PBEsol run on GaIr₂W (110) (#123), film thickness 10.0 Å finished: surface formation energy = 2.79 J/m²
BEEF-vdW run on Nb₈TaTi₂ (110) (#12), film thickness 8.6 Å (remark: doubtful: it includes the strain energy of another functional's geometry) finished: surface formation energy = 2.41 J/m²